DFT results

crystal & space group & theory & crystallographic density Dx [g/cm³] & energy above the lowest-energy combination of other phases [meV per atom] & cohesive energy [eV/atom] \\
\hline
monoclinic BaMg3Ga2Ge2O10Cl2 & C2 & r²SCAN & 4.39 & 35 & 5.00 \\